Computed values

InAl2As3(100) (space group I-4m2, No. 119), 8.2-Å-thick slab | PBE+D3(BJ) | ionization energy: 5.12 eV
double perovskite LiSr2ReO6(100) (space group I4/m, No. 87), 11.0-Å-thick slab | GGA-PBEsol | ionization energy: 5.61 eV
SiSn (space group F-43m), (110) surface, 4.3 Å film, hydrogen-capped | RPBE | ionization energy: 4.88 eV
HfO2 (space group Pca21), (100) surface, 5.2 Å film | GGA-PBEsol | ionization energy: 7.44 eV